r2SCAN+rVV10 gives the reaction MeSH → SMe* + H* (by S-H scission; MeSH = methanethiol) on bare Cu(111) (0.88 nm² cell) (remark: this method missed its lab check on barriers) an activation energy E<sub>a</sub> referenced to the adsorbed state of 0.41 eV and a transition-state energy relative to the separated reactants of -0.46 eV.

HSE06 gives the N<sub>O</sub>–H<sub>i</sub> pair in α-Al<sub>2</sub>O<sub>3</sub> (charge -1, spin 1/2, about C1 symmetry, nucleus: O with 4 Al at 1.87 to 1.98 Å and 1 H at 2.04 Å, 2.04 Å from the atom with the most spin, mean of 2 alike) (remark: this charge is never the stable one) an integrated p spin density inside the atomic PAW sphere of 0.040 electrons.